Compound & Symmetry & System & Method & Calculated minimum vertical band gap [eV] & experiment \\
\hline
La$_{2}$ScTaO$_{7}$ & Cmmm, No. 65 & in the La$_{2}$LuTaO$_{7}$ lattice & hybrid DFT (HSE06) & 4.268 & - \\
Na2NiF6 & Fm-3m & - & DFT (PBE) & 1.524 & - \\
GaTe (gallium telluride) & - & nanosheet, uniaxially strained by +1.5% along a shortest lattice vector & DFT (PBEsol) & 1.853 & - \\
W2MoO9 & P-3m1 & +1.5% uniaxial strain along [0001] & HSE06@PBE & 2.143 & - \\
LaCuOS (lanthanum copper oxysulfide) & P4/nmm, No. 129 & - & HSEsol & 2.802 & band gap 3.1 eV (ZrCuSiAs type) \\
alpha-lead fluoride & Pnma, No. 62 & - & GLLB-SC & 7.194 & PbF2 (cubic, Fm-3m): band gap 5.0 eV \\
SnSi$_{3}$Ge$_{4}$ & P-4m2, No. 115 & uniaxial [001] strain of +1.6% & HSE06@PBE & 0.958 & - \\
3C-SiC & F-43m & +2% biaxial strain in the (001) plane & B3LYP & 6.324 & unstrained SiC (3C, F-43m): smallest direct gap 6.0 eV (298 K) \\